shorted capacitor of monoclinic (P21/c) ZrO2 (001) between Ti-ended TiN(111) electrodes, 8 cation planes thick, clamped to the polar phase's lattice, twofold axis a along the polar phase's long axis, rock-salt TiN strained to fit the film, abrupt single-domain model by PBEsol with a finer k-mesh on r²SCAN+rVV10 geometries (remark: the same calculation in HSE06 missed its lab check) → electron barrier height averaged over both interfaces 0.33 eV, valence band offset to the electrode Fermi level, averaged over both interfaces 3.37 eV
a shorted capacitor of polar (Pca21) Hf0.5Zr0.5O2 (001) between Mo(001) electrodes, 8 cation planes thick, ordered alloy, bcc Mo strained to fit the film, abrupt single-domain model, polarization counted from cubic fluorite by RPBE on r²SCAN+rVV10 geometries (remark: the same calculation in HSE06 missed its lab check; the electrode is strained by up to 5.6%) → electron SBH at the interface on the tail side of the polarization vector 1.31 eV, Φn (P pointing toward the interface) 1.57 eV, hole barrier Φh at the interface with negative bound polarization charge 2.84 eV, hole barrier Φh at the interface with positive bound polarization charge 2.58 eV
parallel-plate capacitor of wurtzite-type Al0.67Sc0.33N(0001) with both Ta(110) plates grounded, 8 cation planes thick, ordered alloy with zigzag chains of the rarer cation, bcc Ta strained to fit the film, single domain by PBEsol with a finer k-mesh on r²SCAN+rVV10 geometries (remark: the same calculation in HSE06 missed its lab check; the electrode is strained by up to 5.2%; an interface reacted) → electron SBH at the interface on the tail side of the polarization vector 0.67 eV, Φn (P pointing toward the interface) 0.74 eV, hole barrier Φh at the interface with negative bound polarization charge 2.15 eV, hole barrier Φh at the interface with positive bound polarization charge 2.08 eV
a shorted capacitor of wurtzite Al0.67Sc0.33N (0001) between Pt(111) electrodes, 8 cation planes thick, ordered alloy with zigzag chains of the rarer cation, fcc Pt strained to fit the film, abrupt single-domain model, with Al in place of all the outermost cations at its top interface, polarized away from the top interface by r²SCAN+rVV10 (remark: the same calculation in HSE06 missed its lab check) → electron SBH at the interface on the tail side of the polarization vector 1.96 eV, Φn (P pointing toward the interface) 2.18 eV, hole barrier Φh at the interface with negative bound polarization charge 1.35 eV, hole barrier Φh at the interface with positive bound polarization charge 1.13 eV
shorted metal-ferroelectric-metal structure of Pca2_1 Hf0.5Zr0.5O2(001) with W(110) as top and bottom electrodes, 8 cation planes thick, ordered alloy, bcc W strained to fit the film, abrupt single-domain model, polarization counted from cubic fluorite, with Y in place of all the outermost cations and 1/2 O removed for each outermost cation at its top interface, polarized toward the top interface by spin-polarized r²SCAN+rVV10 on geometries relaxed without spin (remark: the same calculation in HSE06 missed its lab check) → electron SBH at the interface on the tail side of the polarization vector 1.42 eV, Φn (P pointing toward the interface) 1.01 eV, hole barrier Φh at the interface with negative bound polarization charge 3.17 eV, hole barrier Φh at the interface with positive bound polarization charge 3.57 eV
polar o-phase (Pca21) Hf0.5Zr0.5O2 (111) layer between two grounded V-terminated VN (111) contacts, 6 cation planes thick, ordered alloy, rock-salt VN strained to fit the film, abrupt single-domain model, polarization counted from cubic fluorite by HSE06 band edges on the r²SCAN+rVV10 line-up (remark: this method missed its lab check; the electrode is strained by up to 6.9%; an electrode reconstructed) → electron SBH at the interface on the tail side of the polarization vector 1.49 eV, Φn (P pointing toward the interface) 1.39 eV, hole barrier Φh at the interface with negative bound polarization charge 4.28 eV, hole barrier Φh at the interface with positive bound polarization charge 4.38 eV
polar Pca2_1 Hf0.5Zr0.5O2(001) slab between the B faces of two ZrB2(0001) electrodes shorted together, 8 cation planes thick, ordered alloy, AlB2-type ZrB2 strained to fit the film, abrupt single-domain model, polarization counted from cubic fluorite by RPBE on r²SCAN+rVV10 geometries (remark: the same calculation in HSE06 missed its lab check) → electron SBH at the interface on the tail side of the polarization vector 1.78 eV, Φn (P pointing toward the interface) 2.15 eV, hole barrier Φh at the interface with negative bound polarization charge 2.42 eV, hole barrier Φh at the interface with positive bound polarization charge 2.05 eV
parallel-plate capacitor of wurtzite-type Al0.67Sc0.33N(0001) with both Pd(111) plates grounded, 8 cation planes thick, ordered alloy with zigzag chains of the rarer cation, fcc Pd strained to fit the film, abrupt single-domain model by TASK on r²SCAN+rVV10 geometries (remark: the same calculation in HSE06 missed its lab check) → electron SBH at the interface on the tail side of the polarization vector 2.54 eV, Φn (P pointing toward the interface) 2.22 eV, hole barrier Φh at the interface with negative bound polarization charge 1.33 eV, hole barrier Φh at the interface with positive bound polarization charge 1.65 eV
polar Pca2_1 ZrO2(001) slab between the N faces of two VN(111) electrodes shorted together, 8 cation planes thick, rock-salt VN strained to fit the film, abrupt single-domain model, polarization counted from cubic fluorite by LDA on r²SCAN+rVV10 geometries (remark: the same calculation in HSE06 missed its lab check; the electrode is strained by up to 5.0%; an electrode reconstructed) → electron SBH at the interface on the tail side of the polarization vector 1.77 eV, Φn (P pointing toward the interface) 2.21 eV, hole barrier Φh at the interface with negative bound polarization charge 2.07 eV, hole barrier Φh at the interface with positive bound polarization charge 1.63 eV
a shorted capacitor of polar (Pca21) HfO2 (001) between SrO-ended SrVO3(001) electrodes, 8 cation planes thick, cubic perovskite SrVO3 strained to fit the film, abrupt single-domain model, polarization counted from cubic fluorite by RPBE on r²SCAN+rVV10 geometries (remark: the same calculation in HSE06 missed its lab check; the electrode is strained by up to 7.2%; sensitive to spin) → electron SBH at the interface on the tail side of the polarization vector 1.91 eV, Φn (P pointing toward the interface) 2.45 eV, hole barrier Φh at the interface with negative bound polarization charge 2.71 eV, hole barrier Φh at the interface with positive bound polarization charge 2.18 eV
polar o-phase (Pca21) HfO2 (001) layer between two grounded Si-terminated CoSi2 (001) contacts, 8 cation planes thick, fluorite-type CoSi2 strained to fit the film, abrupt single-domain model, polarization counted from cubic fluorite by self-consistent HSE06 on r²SCAN+rVV10 geometries (remark: the same calculation in HSE06 missed its lab check; the electrode is strained by up to 5.6%; a hybrid is unreliable in the metal) → electron SBH at the interface on the tail side of the polarization vector 2.30 eV, Φn (P pointing toward the interface) 2.21 eV, hole barrier Φh at the interface with negative bound polarization charge 3.81 eV, hole barrier Φh at the interface with positive bound polarization charge 3.90 eV
T-phase (P4mm) BaTiO3 (001) layer between two grounded Ag (001) contacts, 17 cation planes thick, ending in BaO, fcc Ag strained to fit the film, abrupt single-domain model by LDA on r²SCAN+rVV10 geometries (remark: the same calculation in HSE06 missed its lab check; sensitive to the k-mesh) → electron SBH at the interface on the tail side of the polarization vector 1.04 eV, Φn (P pointing toward the interface) 0.32 eV, hole barrier Φh at the interface with negative bound polarization charge 0.72 eV, hole barrier Φh at the interface with positive bound polarization charge 1.44 eV
short-circuited metal-ferroelectric-metal capacitor of P4mm PbTiO3(001) with SrO-terminated SrRuO3(001) as the metal, 17 cation planes thick, ending in TiO2, cubic perovskite SrRuO3 strained to fit the film, abrupt single-domain model, with Hf in place of all the outermost cations at its top interface, polarized toward the top interface by spin-polarized r²SCAN+rVV10 on geometries relaxed without spin (remark: the same calculation in HSE06 missed its lab check; sensitive to spin; a band edge is near the Fermi level in r2SCAN+rVV10, so carriers may spill into the film) → electron SBH at the interface on the tail side of the polarization vector 1.45 eV, Φn (P pointing toward the interface) 0.12 eV, hole barrier Φh at the interface with negative bound polarization charge 0.51 eV, hole barrier Φh at the interface with positive bound polarization charge 1.84 eV
shorted metal-ferroelectric-metal structure of Pca2_1 Hf0.5Zr0.5O2(111) with Ru(0001) as top and bottom electrodes, 6 cation planes thick, ordered alloy, at -1% biaxial strain, hcp Ru strained to fit the film, abrupt single-domain model, polarization counted from cubic fluorite by r²SCAN+rVV10 (remark: the same calculation in HSE06 missed its lab check) → electron SBH at the interface on the tail side of the polarization vector 1.81 eV, Φn (P pointing toward the interface) 2.04 eV, hole barrier Φh at the interface with negative bound polarization charge 2.80 eV, hole barrier Φh at the interface with positive bound polarization charge 2.57 eV
polar Pca2_1 HfO2(001) slab between the O faces of two RuO2(100) electrodes shorted together, 8 cation planes thick, rutile RuO2 strained to fit the film, abrupt single-domain model, polarization counted from cubic fluorite by RPBE on r²SCAN+rVV10 geometries (remark: the same calculation in HSE06 missed its lab check; an electrode reconstructed; sensitive to spin) → electron SBH at the interface on the tail side of the polarization vector 3.74 eV, Φn (P pointing toward the interface) 2.18 eV, hole barrier Φh at the interface with negative bound polarization charge 0.78 eV, hole barrier Φh at the interface with positive bound polarization charge 2.35 eV
polar Pca2_1 HfO2(001) slab between the Ti faces of two TiN(111) electrodes shorted together, 8 cation planes thick, rock-salt TiN strained to fit the film, abrupt single-domain model, polarization counted from cubic fluorite by RPBE on r²SCAN+rVV10 geometries (remark: the same calculation in HSE06 missed its lab check) → electron SBH at the interface on the tail side of the polarization vector 1.11 eV, Φn (P pointing toward the interface) 1.12 eV, hole barrier Φh at the interface with negative bound polarization charge 3.46 eV, hole barrier Φh at the interface with positive bound polarization charge 3.46 eV
shorted metal-ferroelectric-metal structure of Pca2_1 ZrO2(001) with Nb(110) as top and bottom electrodes, 8 cation planes thick, bcc Nb strained to fit the film, abrupt single-domain model, polarization counted from cubic fluorite by TASK on r²SCAN+rVV10 geometries (remark: the same calculation in HSE06 missed its lab check) → electron SBH at the interface on the tail side of the polarization vector 1.19 eV, Φn (P pointing toward the interface) 0.83 eV, hole barrier Φh at the interface with negative bound polarization charge 3.95 eV, hole barrier Φh at the interface with positive bound polarization charge 4.31 eV
T-phase (P4mm) BaTiO3 (001) layer between two grounded Pd (001) contacts, 16 cation planes thick, ending in TiO2 below and BaO above, fcc Pd strained to fit the film, abrupt single-domain model, polarized toward the top interface, reached by spontaneous reversal from the opposite polarity by TASK on r²SCAN+rVV10 geometries (remark: the same calculation in HSE06 missed its lab check) → electron SBH at the interface on the tail side of the polarization vector 0.75 eV, Φn (P pointing toward the interface) 0.83 eV, hole barrier Φh at the interface with negative bound polarization charge 1.88 eV, hole barrier Φh at the interface with positive bound polarization charge 1.80 eV
parallel-plate capacitor of wurtzite-type AlN(0001) with both Al(111) plates grounded, 6 cation planes thick, fcc Al strained to fit the film, abrupt single-domain model by LDA on r²SCAN+rVV10 geometries (remark: the same calculation in HSE06 missed its lab check; the film is so thin that its interfaces distort its middle; an electrode reconstructed) → electron SBH at the interface on the tail side of the polarization vector 1.91 eV, Φn (P pointing toward the interface) 1.98 eV, hole barrier Φh at the interface with negative bound polarization charge 2.41 eV, hole barrier Φh at the interface with positive bound polarization charge 2.34 eV
T-phase (P4mm) BaTiO3 (001) layer between two grounded Pt (001) contacts, 21 cation planes thick, ending in BaO, fcc Pt strained to fit the film, abrupt single-domain model by HSE06 band edges on the r²SCAN+rVV10 line-up (remark: this method missed its lab check) → electron SBH at the interface on the tail side of the polarization vector 1.00 eV, Φn (P pointing toward the interface) 1.46 eV, hole barrier Φh at the interface with negative bound polarization charge 2.34 eV, hole barrier Φh at the interface with positive bound polarization charge 1.88 eV
a shorted capacitor of wurtzite AlN (0001) between RuO2-ended SrRuO3(001) electrodes, 8 cation planes thick, cubic perovskite SrRuO3 strained to fit the film, single domain by PBEsol on r²SCAN+rVV10 geometries (remark: the same calculation in HSE06 missed its lab check; an electrode reconstructed; an interface reacted; sensitive to spin) → electron SBH at the interface on the tail side of the polarization vector 2.65 eV, Φn (P pointing toward the interface) 1.90 eV, hole barrier Φh at the interface with negative bound polarization charge 1.55 eV, hole barrier Φh at the interface with positive bound polarization charge 2.30 eV
polar Pca2_1 HfO2(001) slab between the B faces of two ZrB2(0001) electrodes shorted together, 8 cation planes thick, AlB2-type ZrB2 strained to fit the film, abrupt single-domain model, polarization counted from cubic fluorite by LDA on r²SCAN+rVV10 geometries (remark: the same calculation in HSE06 missed its lab check) → electron SBH at the interface on the tail side of the polarization vector 2.07 eV, Φn (P pointing toward the interface) 2.73 eV, hole barrier Φh at the interface with negative bound polarization charge 2.34 eV, hole barrier Φh at the interface with positive bound polarization charge 1.68 eV
a shorted capacitor of tetragonal (P4mm) KNbO3 (001) between VN(001) electrodes, 17 cation planes thick, ending in NbO2, rock-salt VN strained to fit the film, abrupt single-domain model by LDA on r²SCAN+rVV10 geometries (remark: the same calculation in HSE06 missed its lab check; sensitive to the k-mesh; carriers spilled into the film in r2SCAN+rVV10, so barriers and fields reflect a pinned band edge, not the interface) → electron SBH at the interface on the tail side of the polarization vector -0.37 eV, Φn (P pointing toward the interface) -0.40 eV, hole barrier Φh at the interface with negative bound polarization charge 1.89 eV, hole barrier Φh at the interface with positive bound polarization charge 1.92 eV
(0001)-oriented wurtzite Al0.67Sc0.33N between short-circuited zirconium-terminated ZrN(111) electrodes, 8 cation planes thick, ordered alloy with zigzag chains of the rarer cation, rock-salt ZrN strained to fit the film, abrupt single-domain model by r²SCAN+rVV10 (remark: the same calculation in HSE06 missed its lab check) → electron SBH at the interface on the tail side of the polarization vector 0.80 eV, Φn (P pointing toward the interface) 0.36 eV, hole barrier Φh at the interface with negative bound polarization charge 2.40 eV, hole barrier Φh at the interface with positive bound polarization charge 2.84 eV